Relaxed structures from a DFT study of H on O's site in a stack of monoclinic HfO2(010) between TiN(001) electrodes with 7.5 more O per nm²

They can include metastable forms and reference structures, such as a clean host or a free molecule. Learned potentials proposed many of the starting structures, and made any amorphous part.

A periodic cell (HHf56N60O127Ti60), relaxed in r2SCAN:
304
Lattice="10.59 0 0 3.6134 10.0883 0 0.1705 -0.6816 30.7804" pbc="T T T"
Ti 12.762 8.486 0.048
Ti 1.579 4.242 0.053
Ti 3.9 5.969 0.07
Ti 3.298 1.718 0.174
N 10.098 4.826 0.216
N 5.96 5.477 0.247
N 8.304 7.231 0.158
N 9.586 0.376 0.34
N 1.228 2.161 0.321
N 7.59 3.091 0.333
N 3.598 3.851 0.299
N 12.439 6.375 0.263
N 4.267 7.98 0.343
N 10.712 8.888 0.256
N 5.313 1.423 0.356
N 6.592 9.699 0.35
Ti 10.03 4.719 2.147
Ti 8.327 7.223 2.107
Ti 7.701 3.012 2.242
Ti 9.46 0.494 2.302
N 7.4 0.911 2.257
Ti 5.354 1.333 2.341
Ti 1.182 2.174 2.321
N 12.104 4.278 2.272
N 8.025 5.141 2.298
Ti 5.989 5.537 2.287
N 3.908 5.948 2.307
Ti 12.414 6.378 2.317
N 12.751 8.468 2.325
Ti 10.665 8.903 2.263
Ti 6.606 9.679 2.334
N 0.934 0.047 2.365
N 3.273 1.744 2.351
N 9.745 2.611 2.39
N 5.645 3.442 2.389
Ti 3.62 3.856 2.369
N 10.359 6.801 2.378
N 6.303 7.61 2.386
Ti 4.253 8.039 2.37
N 8.646 9.297 2.365
Ti 12.083 4.291 4.43
Ti 0.909 0.069 4.487
N 9.446 0.491 4.46
Ti 7.393 0.908 4.473
N 5.339 1.327 4.484
Ti 3.286 1.749 4.458
N 1.214 2.176 4.46
Ti 9.737 2.625 4.461
N 7.705 3.024 4.486
Ti 5.672 3.441 4.493
N 3.585 3.854 4.469
N 10.061 4.701 4.454
Ti 8.04 5.11 4.486
N 5.98 5.526 4.473
Ti 3.905 5.953 4.474
N 12.419 6.38 4.473
Ti 10.358 6.796 4.46
N 8.338 7.204 4.492
Ti 6.316 7.614 4.517
N 4.224 8.052 4.477
Ti 12.727 8.466 4.453
N 10.694 8.882 4.46
Ti 8.662 9.28 4.484
N 6.595 9.729 4.486
N 0.923 0.074 6.594
Ti 9.432 0.484 6.604
Ti 5.326 1.323 6.641
N 3.262 1.77 6.581
Ti 1.203 2.226 6.611
N 9.754 2.608 6.581
N 5.648 3.438 6.621
Ti 3.557 3.866 6.576
N 12.096 4.296 6.562
N 8.04 5.105 6.568
Ti 5.986 5.528 6.628
N 3.901 5.957 6.641
N 10.374 6.765 6.649
Ti 4.189 8.05 6.578
N 12.754 8.464 6.557
N 8.653 9.295 6.555
Ti 6.628 9.732 6.624
N 7.386 0.907 6.687
Ti 7.734 3.002 6.681
Ti 12.41 6.37 6.658
N 6.295 7.628 6.676
Ti 10.697 8.894 6.703
Ti 10.072 4.683 6.837
Ti 8.369 7.187 6.795
N 9.473 0.396 8.588
N 5.201 1.441 8.604
N 1.218 2.205 8.595
N 3.543 3.925 8.603
N 4.212 8.055 8.647
N 10.805 8.816 8.613
N 6.581 9.745 8.625
N 7.687 3.018 8.689
N 5.961 5.53 8.685
N 12.44 6.431 8.697
N 8.301 7.082 8.729
Ti 0.898 0.1 8.77
N 10.094 4.675 8.786
Ti 5.637 3.42 8.896
Ti 3.909 5.936 8.87
Ti 6.231 7.662 8.888
Ti 7.477 0.845 9.021
Ti 3.174 1.93 9.163
Ti 10.369 6.887 9.29
Ti 12.802 8.404 9.251
Ti 9.681 2.612 9.494
Ti 12.146 4.132 9.455
Ti 7.989 5.097 9.563
Ti 8.341 9.819 9.661
O 1.055 0.392 10.527
O 6.428 0.357 10.493
O 8.644 1.291 10.613
O 2.73 3.048 10.679
O 5.562 3.296 10.684
O 3.752 0.831 10.78
O 10.892 3.087 10.819
O 3.92 5.879 10.841
O 11.318 7.821 10.815
O 6.057 7.934 10.827
O 9.321 6.188 10.876
O 8.611 3.736 10.988
O 11.966 5.3 10.994
O 13.642 8.417 11.016
O 6.904 5.523 11.076
O 8.544 8.608 11.116
Hf 4.811 9.117 11.913
Hf 10.269 4.716 11.959
Hf 5.172 4.773 11.97
Hf 10.263 9.161 12.033
Hf 12.87 6.796 12.096
Hf 7.586 7.069 12.18
Hf 3.007 1.95 12.354
Hf 8.326 2.112 12.386
O 6.821 0.859 13.042
O 1.503 0.769 13.056
O 4.447 3.27 13.282
O 11.374 5.877 13.301
O 6.105 5.962 13.33
O 9.755 3.296 13.434
O 6.351 8.421 13.42
O 11.666 8.352 13.403
O 1.859 3.233 13.526
O 7.095 3.343 13.501
O 3.482 5.699 13.468
O 8.746 5.742 13.48
O 3.685 8.238 13.455
O 9.033 8.284 13.5
O 9.412 0.822 13.614
O 4.143 0.812 13.675
Hf 11.048 1.929 14.41
Hf 5.73 1.967 14.406
Hf 4.924 7 14.535
Hf 10.253 6.966 14.527
Hf 12.899 9.251 14.845
Hf 3.084 4.197 14.882
Hf 8.382 4.228 14.906
Hf 7.611 9.277 14.872
O 0.388 0.227 15.581
O 5.705 0.253 15.593
O 4.745 5.315 15.708
O 10.026 5.305 15.697
O 1.658 2.82 16.002
O 4.31 2.828 15.955
O 6.952 2.849 15.993
O 9.604 2.826 16
O 3.494 7.879 16.05
O 6.166 7.874 16
O 8.793 7.89 16.046
O 11.457 7.893 15.968
O 3.031 0.239 16.348
O 8.328 0.24 16.333
O 7.444 5.333 16.349
O 12.696 5.324 16.276
Hf 10.228 9.27 17.041
Hf 5.751 4.221 17.064
Hf 11.036 4.204 17.051
Hf 4.91 9.287 17.061
Hf 8.348 1.949 17.466
Hf 3.054 1.96 17.464
Hf 12.806 6.999 17.488
Hf 7.484 7.056 17.451
O 1.335 0.905 18.171
O 6.633 0.881 18.179
O 11.072 5.935 18.212
O 5.918 5.905 18.294
O 4.486 3.328 18.51
O 9.763 3.36 18.536
O 1.836 3.348 18.608
O 7.139 3.341 18.619
O 8.936 8.259 18.555
O 3.659 8.386 18.557
O 6.299 8.401 18.6
O 11.604 8.393 18.61
O 3.985 0.877 18.948
O 3.189 5.914 18.904
H 8.492 5.878 18.929
O 9.279 0.902 18.958
Hf 5.694 1.94 19.64
Hf 11.001 1.956 19.639
Hf 4.871 7.001 19.657
Hf 10.217 7.023 19.69
Hf 8.391 4.134 20.116
Hf 3.102 4.217 20.079
Hf 7.567 9.262 20.092
Hf 12.881 9.276 20.086
O 0.398 0.237 20.76
O 5.684 0.215 20.756
O 4.778 5.303 20.819
O 10.054 5.283 20.752
O 1.667 2.833 21.122
O 6.969 2.819 21.13
O 6.142 7.873 21.112
O 11.446 7.87 21.118
O 4.321 2.824 21.164
O 9.603 2.815 21.174
O 3.501 7.888 21.22
O 8.798 7.858 21.184
O 7.432 5.31 21.446
O 3.033 0.229 21.55
O 12.719 5.306 21.483
O 8.325 0.229 21.554
Hf 5.753 4.22 22.231
Hf 11.045 4.216 22.221
Hf 4.93 9.259 22.26
Hf 10.224 9.265 22.265
Hf 3.056 1.944 22.67
Hf 8.345 1.925 22.701
Hf 7.534 7.007 22.67
Hf 12.84 6.994 22.688
O 1.333 0.885 23.373
O 6.621 0.879 23.396
O 11.172 5.881 23.425
O 5.887 5.886 23.456
O 1.82 3.33 23.744
O 4.483 3.343 23.673
O 9.776 3.335 23.66
O 6.332 8.393 23.719
O 8.969 8.386 23.724
O 11.623 8.378 23.741
O 7.111 3.322 23.755
O 3.682 8.388 23.777
O 3.26 5.908 24.041
O 8.566 5.9 23.997
O 3.977 0.907 24.141
O 9.261 0.876 24.144
Hf 10.968 1.96 24.841
Hf 10.201 6.993 24.82
Hf 5.668 1.973 24.876
Hf 4.911 7.018 24.853
Hf 3.047 4.214 25.184
Hf 8.322 4.254 25.185
Hf 7.531 9.294 25.311
Hf 12.853 9.255 25.328
O 10.829 0.326 26.047
O 5.554 0.311 26.106
O 9.538 2.94 26.217
O 9.823 5.481 26.246
O 11.485 7.876 26.232
O 6.134 7.994 26.203
O 1.626 2.799 26.319
O 6.904 2.871 26.322
O 4.295 2.985 26.267
O 4.502 5.528 26.275
O 8.821 7.927 26.29
O 7.198 5.348 26.41
O 12.468 5.257 26.401
O 3.545 7.955 26.45
O 8.143 0.274 26.688
O 2.877 0.368 26.668
Hf 10.249 9.109 27.338
Hf 4.984 9.279 27.368
Hf 10.984 4.156 27.543
Hf 5.705 4.423 27.622
Hf 8.31 2.064 27.687
Hf 3.17 2.109 27.811
Hf 2.814 6.449 27.752
Hf 8.302 6.505 27.759
O 10.028 2.616 28.605
O 4.928 2.808 28.708
O 11.667 5.7 28.651
O 6.605 5.921 28.724
O 9.958 7.486 28.738
O 9.248 5.036 28.849
O 0.616 0.303 28.945
O 1.924 3.291 28.905
O 7.255 3.401 28.91
O 4.06 5.344 28.892
O 7.678 8.134 28.904
O 13.008 7.925 29.043
O 5.25 8.175 29.046
O 6.313 -0.158 29.112
O 3.307 0.744 29.199
O 8.527 0.783 29.235
Ti 10.232 1.402 30.058
Ti 10.581 6.126 30.158
Ti 8.888 8.609 30.229
Ti 6.425 7.087 30.265
Ti 8.2 4.338 30.433
Ti 5.768 2.821 30.472
Ti 4.809 9.29 30.562
Ti 7.478 0.292 30.704

A periodic cell (HHf56N60O127Ti60), relaxed in HSE06:
304
Lattice="10.59 0 0 3.6134 10.0883 0 0.1705 -0.6816 30.7804" pbc="T T T"
Ti 1.626 4.254 0.084
Ti 3.916 5.946 0.11
Ti 12.741 8.462 0.082
Ti 3.291 1.738 0.206
N 10.097 4.872 0.248
N 8.301 7.26 0.184
N 1.225 2.149 0.345
N 3.591 3.847 0.321
N 5.979 5.504 0.258
N 12.435 6.384 0.289
N 10.721 8.865 0.286
N 9.615 0.352 0.365
N 5.305 1.416 0.381
N 7.551 3.111 0.368
N 4.28 7.982 0.375
N 6.568 9.692 0.381
Ti 10.003 4.735 2.122
Ti 8.334 7.24 2.114
N 7.4 0.915 2.241
Ti 9.466 0.494 2.281
Ti 5.349 1.309 2.344
Ti 1.172 2.193 2.347
Ti 7.677 2.988 2.292
N 12.097 4.282 2.274
N 8.028 5.155 2.314
Ti 5.992 5.579 2.337
N 3.911 5.943 2.307
N 12.755 8.465 2.344
Ti 10.678 8.929 2.296
N 0.933 0.046 2.388
N 3.271 1.751 2.365
N 9.75 2.609 2.402
N 5.636 3.444 2.4
Ti 3.66 3.862 2.414
Ti 12.423 6.353 2.352
N 10.356 6.79 2.412
N 6.308 7.611 2.395
Ti 4.235 8.03 2.399
N 8.64 9.304 2.391
Ti 6.603 9.657 2.364
Ti 12.062 4.27 4.423
Ti 0.898 0.09 4.484
N 9.445 0.487 4.459
Ti 7.393 0.908 4.473
N 5.342 1.331 4.486
Ti 3.299 1.73 4.462
N 1.214 2.169 4.459
Ti 9.724 2.635 4.452
N 7.707 3.036 4.483
Ti 5.683 3.436 4.491
N 3.579 3.849 4.467
N 10.064 4.697 4.454
Ti 8.044 5.109 4.486
N 5.985 5.519 4.471
Ti 3.905 5.952 4.474
N 12.415 6.387 4.474
Ti 10.356 6.797 4.46
N 8.336 7.209 4.492
Ti 6.338 7.633 4.525
N 4.231 8.057 4.478
Ti 12.717 8.472 4.455
N 10.693 8.87 4.462
Ti 8.676 9.27 4.493
N 6.596 9.737 4.486
Ti 3.575 3.876 6.546
N 8.044 5.115 6.534
Ti 4.15 8.045 6.532
N 12.764 8.462 6.546
N 8.65 9.297 6.544
N 0.926 0.066 6.58
Ti 9.437 0.509 6.601
N 3.264 1.77 6.557
Ti 1.207 2.248 6.58
N 9.759 2.601 6.555
Ti 7.722 2.976 6.649
N 5.645 3.44 6.602
N 12.092 4.295 6.552
Ti 5.977 5.553 6.592
N 3.899 5.963 6.641
Ti 12.408 6.327 6.609
N 10.372 6.751 6.632
Ti 6.639 9.712 6.598
N 7.387 0.903 6.704
Ti 5.32 1.324 6.662
N 6.303 7.624 6.673
Ti 10.723 8.918 6.652
Ti 10.066 4.665 6.83
Ti 8.398 7.17 6.822
N 9.481 0.403 8.564
N 5.173 1.464 8.58
N 1.242 2.213 8.564
N 3.531 3.923 8.571
N 4.22 8.058 8.625
N 10.846 8.796 8.578
N 6.585 9.758 8.601
Ti 0.906 0.082 8.738
N 7.679 3.04 8.659
N 5.966 5.521 8.659
N 12.422 6.404 8.686
N 8.302 7.034 8.696
N 10.097 4.646 8.761
Ti 3.894 5.959 8.83
Ti 5.659 3.443 8.861
Ti 6.185 7.651 8.856
Ti 7.505 0.79 8.975
Ti 3.142 1.986 9.12
Ti 12.851 8.391 9.194
Ti 10.441 6.92 9.25
Ti 12.13 4.174 9.424
Ti 9.658 2.636 9.494
Ti 7.993 5.141 9.536
Ti 8.287 9.866 9.676
O 6.426 0.324 10.422
O 1.049 0.381 10.482
O 8.624 1.308 10.576
O 2.698 3.057 10.639
O 5.552 3.321 10.635
O 3.737 0.87 10.754
O 10.872 3.098 10.78
O 3.898 5.881 10.811
O 9.317 6.195 10.828
O 11.309 7.817 10.805
O 6.046 7.937 10.802
O 8.608 3.743 10.962
O 11.95 5.294 10.969
O 6.909 5.533 11.04
O 13.64 8.413 10.979
O 8.525 8.626 11.08
Hf 10.246 4.733 11.93
Hf 5.163 4.791 11.924
Hf 4.799 9.123 11.882
Hf 10.253 9.164 11.998
Hf 12.861 6.803 12.061
Hf 7.575 7.083 12.148
Hf 2.99 1.98 12.336
Hf 8.322 2.119 12.36
O 1.485 0.791 13.017
O 6.8 0.875 12.986
O 4.447 3.288 13.25
O 11.358 5.899 13.262
O 6.089 5.981 13.283
O 9.754 3.303 13.412
O 3.673 8.247 13.432
O 6.34 8.432 13.4
O 11.646 8.372 13.392
O 1.861 3.237 13.528
O 7.105 3.334 13.499
O 3.471 5.714 13.455
O 8.741 5.75 13.461
O 9.017 8.287 13.466
O 9.396 0.838 13.61
O 4.124 0.837 13.663
Hf 11.041 1.934 14.399
Hf 5.726 1.973 14.385
Hf 4.917 7.007 14.511
Hf 10.245 6.975 14.504
Hf 7.606 9.29 14.849
Hf 12.894 9.257 14.829
Hf 3.09 4.21 14.871
Hf 8.389 4.232 14.893
O 0.386 0.231 15.564
O 5.707 0.256 15.564
O 4.753 5.32 15.685
O 10.032 5.311 15.677
O 4.311 2.841 15.942
O 1.658 2.829 15.997
O 9.604 2.838 15.993
O 6.953 2.858 15.985
O 3.491 7.89 16.038
O 6.161 7.884 15.982
O 8.787 7.908 16.028
O 11.452 7.899 15.956
O 3.028 0.24 16.34
O 8.324 0.241 16.329
O 7.446 5.336 16.341
O 12.699 5.325 16.275
Hf 11.037 4.212 17.046
Hf 10.227 9.276 17.028
Hf 5.754 4.227 17.055
Hf 4.909 9.292 17.052
Hf 7.477 7.063 17.433
Hf 3.051 1.962 17.456
Hf 8.344 1.951 17.46
Hf 12.803 7.003 17.48
O 1.336 0.908 18.164
O 6.631 0.885 18.169
O 11.073 5.939 18.207
O 5.917 5.912 18.281
O 4.487 3.323 18.503
O 9.764 3.354 18.534
O 8.932 8.25 18.546
O 1.837 3.343 18.609
O 7.139 3.338 18.619
O 3.657 8.382 18.552
O 6.296 8.399 18.594
O 11.6 8.39 18.607
O 3.986 0.879 18.947
O 3.187 5.919 18.907
H 8.491 5.877 18.928
O 9.279 0.906 18.959
Hf 5.69 1.937 19.64
Hf 11.001 1.952 19.641
Hf 4.869 6.998 19.657
Hf 10.216 7.022 19.691
Hf 8.394 4.131 20.12
Hf 3.103 4.22 20.08
Hf 7.567 9.263 20.09
Hf 12.883 9.278 20.087
O 0.396 0.234 20.76
O 5.682 0.211 20.755
O 4.78 5.298 20.816
O 10.054 5.28 20.754
O 1.667 2.837 21.127
O 6.97 2.82 21.134
O 6.143 7.877 21.11
O 11.445 7.874 21.119
O 4.32 2.829 21.169
O 9.604 2.819 21.184
O 3.5 7.892 21.226
O 8.796 7.862 21.187
O 7.431 5.303 21.455
O 12.718 5.301 21.494
O 3.031 0.226 21.556
O 8.326 0.225 21.565
Hf 5.754 4.216 22.238
Hf 11.048 4.214 22.233
Hf 4.933 9.256 22.269
Hf 10.226 9.264 22.272
Hf 3.056 1.939 22.679
Hf 8.346 1.918 22.714
Hf 7.533 6.999 22.676
Hf 12.837 6.989 22.696
O 1.334 0.883 23.38
O 6.623 0.878 23.401
O 11.169 5.88 23.431
O 5.882 5.885 23.457
O 4.485 3.332 23.685
O 9.78 3.32 23.678
O 6.332 8.383 23.723
O 8.969 8.374 23.731
O 11.622 8.37 23.748
O 1.823 3.321 23.761
O 7.113 3.316 23.768
O 3.68 8.375 23.79
O 8.558 5.895 24.019
O 3.252 5.903 24.062
O 3.977 0.904 24.159
O 9.258 0.874 24.173
Hf 10.194 6.988 24.834
Hf 10.973 1.948 24.863
Hf 5.672 1.967 24.893
Hf 4.904 7.005 24.864
Hf 3.054 4.207 25.208
Hf 8.329 4.244 25.209
Hf 12.856 9.249 25.349
Hf 7.537 9.29 25.322
O 5.568 0.295 26.11
O 10.847 0.302 26.059
O 11.474 7.885 26.234
O 6.13 7.991 26.2
O 1.637 2.789 26.338
O 6.923 2.851 26.334
O 9.554 2.937 26.251
O 4.307 2.976 26.29
O 4.512 5.513 26.289
O 9.827 5.474 26.266
O 8.822 7.92 26.312
O 12.483 5.239 26.446
O 7.214 5.327 26.449
O 3.544 7.938 26.481
O 2.894 0.347 26.709
O 8.163 0.258 26.744
Hf 10.253 9.103 27.364
Hf 4.999 9.25 27.386
Hf 10.996 4.143 27.575
Hf 8.321 2.06 27.722
Hf 5.714 4.416 27.656
Hf 3.182 2.103 27.842
Hf 2.824 6.431 27.798
Hf 8.325 6.489 27.788
O 10.048 2.598 28.642
O 4.931 2.811 28.745
O 11.663 5.691 28.687
O 6.621 5.927 28.75
O 9.962 7.479 28.763
O 1.935 3.288 28.929
O 7.265 3.406 28.919
O 9.253 5.029 28.897
O 4.082 5.341 28.922
O 7.698 8.123 28.943
O 0.631 0.265 28.971
O 6.333 -0.174 29.149
O 13.02 7.899 29.091
O 5.283 8.166 29.086
O 3.315 0.756 29.243
O 8.53 0.816 29.306
Ti 10.286 1.357 30.045
Ti 10.578 6.083 30.185
Ti 8.912 8.586 30.227
Ti 6.441 7.045 30.296
Ti 5.719 2.834 30.529
Ti 8.129 4.305 30.473
Ti 4.841 9.235 30.604
Ti 7.45 0.347 30.75
